Computed values

r²SCAN+rVV10 run on Cs2N3I (space group P4/mbm) finished: shear modulus of elasticity = 9.4 GPa, elastic modulus (E) = 23.9 GPa, Poisson's ratio σ = 0.27, mass per unit volume = 4.12 g/cm^3, K = 17.4 GPa, AU = 0.06
r²SCAN+rVV10 run on ScSeBr (space group Pmmn) finished: electron occupation of the 3d subshell per scandium atom = 1.6, electron occupation of the 4p subshell per selenium atom = 4.7, Se 4p-band center vs. VBM (occupied states) = -2.07 eV, electron occupation of the 4p subshell per bromine atom = 5.4, Br 4p-band center vs. VBM (occupied states) = -2.58 eV
r²SCAN run on intermetallic RuZnSn4 (space group I4/mcm) finished: elastic stiffness C11 = 168 GPa, elastic stiffness C12 = 40.3 GPa, elastic stiffness C13 = 51.1 GPa, elastic stiffness C33 = 210 GPa, elastic stiffness C44 = 37.7 GPa, elastic stiffness C66 = 55.9 GPa
r²SCAN run on LaAl2B28 (space group P1) finished: r2SCAN gap without SOC = 0.10 eV
r²SCAN run on intermetallic V15WFe4 (space group P4/mmm) finished: formation enthalpy = -0.05 eV/atom
r²SCAN+rVV10 run on CuClF2 (space group P-1) finished: minimum copper–fluorine bond distance d_min = 1.90 Å, first-neighbor distance r(Cl–Cl) = 1.99 Å
r²SCAN run on PaTcPO (space group P4/nmm) finished: unscreened plasma energy of the conduction electrons = 2.09 eV, lowest principal unscreened plasma frequency = 0.91 eV, lowest-energy plasmon = 18.09 eV, −ε′/ε″ (633 nm) = 0.08, absorptance averaged over the solar spectrum in the opaque limit = 48 %, visible transmittance T_vis at a film thickness of 10 nm = 30 %
r²SCAN run on ScVIr2Sb2 (scandium vanadium iridium antimonide) (space group Pmn21) finished: electron occupation of the 5s subshell per antimony atom = 1.6, Sb 5s-band center vs. VBM (occupied states) = -10.34 eV, electron occupation of the 5p subshell per antimony atom = 3.6, Sb 5p-band center vs. VBM (occupied states) = -3.90 eV
r²SCAN+U run on Ba2CdPuO6 (barium cadmium plutonium oxide) (space group P21/c) finished: barium electric field gradient (Vzz) = -5.48 ×10²¹ V/m², ηQ(Ba) = 0.19, magnitude of e²qQ/h at the Ba site = 31.3 MHz, highest Ba NQR frequency = 15.7 MHz, cadmium electric field gradient (Vzz) = -0.82 ×10²¹ V/m², ηQ(Cd) = 0.70
r²SCAN+rVV10 run on C12H26Cl2N2O2 (space group P-1) finished: oxygen electric field gradient (Vzz) = -16.8 ×10²¹ V/m², ηQ(O) = 0.89, magnitude of e²qQ/h at the O site = 10.4 MHz, highest O NQR frequency = 2.80 MHz, nitrogen electric field gradient (Vzz) = 2.36 ×10²¹ V/m², ηQ(N) = 0.97
HSE06 run on Fr2AgMoCl6 (francium silver molybdenum chloride) (space group Fm-3m) finished: maximum magnitude of the atomic-sphere moment μ(Mo) = 2.13 μB
r²SCAN run on Sr3Zn8 (space group Immm) finished: elastic stiffness C44 = 21.6 GPa, elastic stiffness C55 = 23.0 GPa, elastic stiffness C66 = 18.6 GPa
r²SCAN+rVV10 run on Y3ZrSb4 (space group P2/c) finished: DOS-weighted average of E − EF over occupied Sb 5p states = -2.90 eV
r²SCAN run on intermetallic Y2Ag4Zn3 (space group Fmmm) finished: formation enthalpy = -0.33 eV/atom
r²SCAN run on Li4Sm3Ge4 (lithium samarium germanide) (space group Immm) finished: reflectance at 450 nm = 44 %, reflectance at 550 nm = 44 %, reflectance at 633 nm = 47 %, reflectance at 650 nm = 46 %
HSE06 run on La3InSe6 (lanthanum indium selenide) (space group Cmc21) finished: calculated Eg (direct) = 2.65 eV, calculated band gap including spin-orbit coupling = 2.48 eV
r²SCAN run on intermetallic CrIr3 (space group P63/mmc) finished: magnetization M = 0.25 Bohr magnetons per atom
r²SCAN+rVV10 run on Ba3Ge2Bi3 (space group C2/m) finished: density of states at the Fermi level = 0.40 per eV per atom
r²SCAN+U run on Ag2CuO2 (silver copper oxide) (space group Immm) finished: average Bader volume of Ag = 16.8 Å3, average Bader volume of Cu = 10.0 Å3, average Bader volume of O = 10.6 Å3
r²SCAN run on intermetallic HfZr2Au (space group P4/mmm) finished: minimum zirconium–gold bond distance d_min = 2.99 Å, minimum hafnium–zirconium bond distance d_min = 3.15 Å
HSE06 run on CdIr2S4 (cadmium iridium sulfide) (space group Fd-3m) finished: calculated Eg (direct) = 2.21 eV, calculated band gap including spin-orbit coupling = 2.14 eV, calculated lowest direct bandgap including spin-orbit interaction = 2.17 eV
r²SCAN run on Mg4MnS5 (magnesium manganese sulfide) (space group C2/m) finished: formation enthalpy = -1.55 eV/atom
r²SCAN run on intermetallic TaRu3 (space group I4/mmm) finished: L* value = 83, CIELAB a* (+ red, − green) = 0.00, CIE b* = 1, colour coordinate C* (CIELAB) = 1
r²SCAN run on Ca3Pt5Al6 (space group Pmmn) finished: minimum platinum–aluminum bond distance d_min = 2.52 Å, minimum calcium–aluminum bond distance d_min = 2.97 Å, minimum calcium–platinum bond distance d_min = 2.99 Å